Simulation summary

According to MACE-MPA-0 (machine-learned potential), NaAg2InCl6 [R3] has a lowest Γ-point phonon frequency excluding acoustic modes (imaginary reported as negative) of 29.42 cm⁻¹.
At the PET-OMAD-S (machine-learned potential) level, LuOs₂Si₂ [No. 139] shows an incompressibility of 173 GPa.